Simulation summary

1. Cu occupying a Si site at the coincidence-site-lattice Σ5 (310)[001] symmetric tilt boundary in fluorite NiSi2, one solute atom per 0.92 nm²: RPBE (remark: not checked against measurements) segregation energy from a substitutional site in bulk NiSi2 (negative if bound) (most stable site) 0.25 eV
2. Ni substituting for Si at the metastable form of the coincidence interface of Si-terminated NiSi2(111) with N-terminated TiN(111), one antisite atom per 0.88 nm², matched at 7:12 surface cells, rotated by 10.9°, TiN strained by -2.8% and -2.8%: PBEsol (remark: not checked against measurements; an idealized interface, with no sites tried inside the TiN; the clean interface may be only metastable) segregation energy from a substitutional site in bulk NiSi2 (negative if bound) (most stable site) 0.51 eV